H|Ge1Si2|CN at +2.72% strain with 11.5×10¹² electrons per cm² by our DFT code (LDA, rigid bands) → band gap change due to the Stark effect 10 meV, V_gate 1.27 V, capacitive effective thickness 1.73 nm
CH3|Ge4Si2|Br with 20×10¹² holes per cm² by VASP (PBE, rigid bands) → band gap change due to the Stark effect 161 meV, capacitive effective thickness 1.78 nm